First-principles data

Ba$_4$GeBr$_4$(001) surface in C2/m, No. 12, 10.0 Å thick by GAM -> CBM depth below vacuum 2.50 eV
ZnCdO$_2$(100) surface in Pna2$_1$, No. 33, 8.8 Å thick by optPBE-vdW -> CBM depth below vacuum 5.09 eV